[revPBE+D3(BJ)] In2PAs [No. 115], under uniaxial strain of +2.25% in the [001] direction: average volume per atom = 26.7 Å³/atom
[PET-OMAD-S (machine-learned potential)] HfTi3Si3Ge [No. 6]: bulk modulus = 141 GPa
[PBE+D3(BJ)] ReSTe [P-6m2], at 2 GPa: calculated band-gap energy = 0.00 eV
[PET-OMAD-S (machine-learned potential)] Zr3Bi [No. 194]: heat of formation = -0.28 eV atom⁻¹
[GFN1-xTB (tight binding)] PdCo3Si4 [No. 6]: Voigt–Reuss–Hill shear modulus = 65.45 GPa, Hill Young's modulus EH = 173.0 GPa
[GGA-PBEsol] OsC2 [No. 59], in the OsB2 lattice: density of states N(E) averaged over approximately EF ± 0.4 eV = 0.326 states/eV per atom
[GGA-PBEsol] NbN (niobium(III) nitride) [No. 186]: heat of formation = -0.88 eV atom⁻¹ [observed: NbN (phase not stated): formation enthalpy -59 kcal/mol (298 K)]
[WC] InGa3Al2N6 [No. 156], biaxially strained by +2.4% in the (0001) plane, cell otherwise fixed: calculated direct gap Eg,dir = 0.894 eV
[GGA-PBEsol] L12 Pt3Ga [Pm-3m], -1.5% uniaxial strain along [111]: a-axis lattice constant = 3.883 Å, volumetric mass density = 18.59 g/cm³, average nearest-neighbor distance ⟨dNN⟩ = 2.727 Å, shortest bond length from Ga to its first coordination sphere = 2.727 Å, maximum first-shell bond length around gallium = 2.764 Å, average Poisson strain = 0.484 % [observed: unstrained Pt3Ga (L1_2, Pm-3m): a = 3.893 Å]
[DFT-LDA] InAl2As2Sb [No. 156]: average volume per atom = 25.8 Å³/atom
[GGA-PBE] CdZn3S4 [P3m1], +1.6% uniaxial strain along [0001]: static dielectric constant ε0 = 9.7
[GGA-PBEsol] PdNiGeSi [No. 6]: heat of formation = -0.50 eV atom⁻¹
[GGA-PBEsol] B11 TiCu, external pressure of 5 GPa: ΔV/V = -3.155 %
[r²SCAN] HfMoV2O8 [No. 3] (remark: doubtful: it includes the strain energy of another functional's geometry): heat of formation = -2.75 eV atom⁻¹
[GGA-PBEsol] Cu (copper): density of states N(E) averaged over approximately EF ± 0.2 eV = 0.312 states/eV per atom, ⟨vF⟩ = 10.67 10⁵ m/s
[revPBE] Ga2AlP3 [No. 156], under uniaxial strain of +2% in the [0001] direction: calculated direct gap Eg,dir = 1.916 eV